DFT results

* AgZnGaS3 in Cm, no. 8: HSE06 energy of formation -0.7 eV per atom
* VO2(B) in C2/m, no. 12: r2SCANh energy of formation -2.7 eV per atom [measured: V2O4 (α, P21/c): formation enthalpy -341.1 kcal/mol (298 K)]